Computed values

Calculations on Ti2TaMo3 (Cmmm) with EAM (force field) (remark: without LO-TO splitting) yield a highest phonon wavenumber at q = 0 (without LO–TO splitting) of 284 cm⁻¹.